transition-state theory on HSE06-D3(BJ)//r²SCAN+rVV10 gives the reaction [C2H5O]* + HfCl4 → Cl* + [C2H5O]HfCl3 at a full inhibitor layer of ethanol (bound by EtOH + OH* → C2H5O* + H2O; 5.9 per nm²) on amorphous HfO2 with 6.7 OH per nm² (1.19 nm² cell, gas at 10 Pa) (remark: not checked against measurements; from a constrained structure, not a true saddle; in the adsorbed product the ligand only bridges to the surface; one patch of a glass that a learned potential made; the top may be a constrained point on the way into the layer; with estimated vibrations) a log10 of the reverse rate constant in s⁻¹ (250 °C) of 2.5.
transition-state theory on optB88-vdW//r²SCAN+rVV10 gives the reaction C6H6N* + H2 → aniline + H* at a full inhibitor layer of aniline (bound by aniline → C6H6N* + ½ H2; 2.0 per nm²) on bare W(110) (1.48 nm² cell, gas at 10 Pa) (remark: r2SCAN+rVV10 missed its lab check on layers' densities and losses; a barrierless path may exist; the saddle covers only part of the step) a log10 of the reverse rate constant in s⁻¹ (250 °C) of 6.3 and a log10 of the reaction probability per collision (250 °C) of -13.2.
transition-state theory on rev-vdW-DF2//r²SCAN+rVV10 predicts that the reaction MoO2Cl2 → MoO2Cl* + Cl* at a full inhibitor layer of pyridine (bound by pyridine → C5H4N* + ½ H2; 4.5 per nm²) on clean TiN(100) (in-plane cell area 1.78 nm², pressure of the gas 10 Pa) (remark: not checked against measurements; from a constrained structure, not a true saddle; the top may be a constrained point on the way into the layer; with estimated vibrations) has a log10 of the reverse rate constant in s⁻¹ (400 °C) of 4.9.
transition-state theory on optB88-vdW//r²SCAN+rVV10 predicts that the reaction [C6H5N]H* + MoCl5 → [C6H5N]MoCl4* + HCl at a full inhibitor layer of aniline (bound by aniline → C6H6N* + ½ H2; 2.6 per nm²) on bare (110) face of molybdenum (in-plane cell area 1.54 nm², pressure of the gas 10 Pa) (remark: not checked against measurements; each molecule is taken to wait as the bound ion; with estimated vibrations) has a log10 of the reverse rate constant in s⁻¹ (400 °C) of 7.1, a Arrhenius activation energy of desorption of the gaseous product (400 °C) of 0.48 eV, a log10 of the rate constant of desorption of the gaseous product in s⁻¹ (400 °C) of 11.8 and a log10 of the reaction probability per collision (400 °C) of -1.4.
transition-state theory on r²SCAN+rVV10 predicts that the reaction OH* + pyrrole → NC4H4* + H2O on a-Al2O3 slab with 7.2 surface OH per nm² (in-plane cell area 1.11 nm², pressure of the gas 10 Pa) (remark: this method missed its lab check on sticking probabilities; one patch of a glass that a learned potential made; other bonds change too; the slab has a lower form) has a log10 of the reverse rate constant in s⁻¹ (250 °C) of 12.2 and a log10 of the reaction probability per collision (250 °C) of -10.8.
transition-state theory on rev-vdW-DF2//r²SCAN+rVV10 predicts that the reaction Hf(NO3)4 → HfN4O12* (with its ring open) at a full inhibitor layer of acetylacetone (enol) (bound by Hacac → C5H7O2* + ½ H2; 2.5 per nm²), less one molecule per cell, on bare (0001) face of ruthenium (in-plane cell area 1.57 nm², pressure of the gas 10 Pa) (remark: not checked against measurements; other bonds change too; with estimated vibrations) has a log10 of the reverse rate constant in s⁻¹ (250 °C) of 0.7 and a log10 of the reaction probability per collision (250 °C) of 0.0.
transition-state theory on optB88-vdW//r²SCAN+rVV10 predicts that the reaction Hf(NMe2)4 → C8H23HfN4* + H* (by C-H scission; Hf(NMe2)4 = tetrakis(dimethylamido)hafnium) at a full inhibitor layer of pyridine (bound by pyridine → C5H4N* + ½ H2; 4.7 per nm²), less one molecule per cell, on bare (111) face of copper (in-plane cell area 1.48 nm², pressure of the gas 10 Pa) (remark: not checked against measurements; a product has no bond to the surface, and might desorb; from a constrained structure, not a true saddle; with estimated vibrations) has a log10 of the reverse rate constant in s⁻¹ (250 °C) of 11.7.
transition-state theory on optB88-vdW//r²SCAN+rVV10 gives the reaction MoH(C5H5)2* + H2 → MoH2(C5H5)2* + H* (with that H on an atom that held the fragment) on amorphous SiO2 with 4.1 OH per nm², carrying the product of O-H* + MoCp2H2 → O-MoH(C5H5)2* + H2 (1.45 nm² cell, gas at 10 Pa) (remark: not checked against measurements; a product has no bond to the surface, and might desorb; an approximate top, which may be no true saddle; one patch of a glass that a learned potential made; other bonds change too; the precursor's own reaction is doubtful; the slab has a lower form) a log10 of the reverse rate constant in s⁻¹ (250 °C) of 3.0.
transition-state theory on optB88-vdW//r²SCAN+rVV10 predicts that the reaction MoCp2H2 → MoH2(C5H5)* + C5H5* (MoCp2H2 = bis(cyclopentadienyl)dihydridomolybdenum) on bare Pt(111) (1.07 nm² cell, gas at 10 Pa) (remark: r2SCAN+rVV10 missed its lab check on sticking probabilities; a higher saddle may lie on the way; its electronic state is in doubt; the path was followed in a higher electronic state) has a log10 of the reverse rate constant in s⁻¹ (250 °C) of 6.5 and a log10 of the reaction probability per collision (250 °C) of 0.0.